compound	system	method	remark	lower limit of log10 of the uptake rate on oxidised Co over that on SiOCH (150 °C)	upper limit of log10 of the uptake rate on oxidised Co over that on SiOCH (150 °C)
wurtzite CoO(0001) with 5.7 bridging OH per nm² (a model of cobalt's native oxide) versus methylated amorphous SiO2 (a model of SiOCH), with 2.8 Si-CH3 and 1.4 OH per nm²	initial uptake of bis(ethylcyclopentadienyl)ruthenium with no inhibitor, precursor at 10 Pa	transition-state theory on rev-vdW-DF2//r2SCAN+rVV10 (no better than guessing on published processes)	this method missed its lab check on sticking probabilities; first steps on ideal surfaces, not a film's selectivity; one patch of a glass that a learned potential made; the limits are for a further step that takes 1 s or no time; the slab may have a lower form; this approach missed its lab check on selectivity; this method nearly closes the oxide's gap; uptake on SiOCH may be too high; uptake on oxidised Co may be too high	13.1	16.1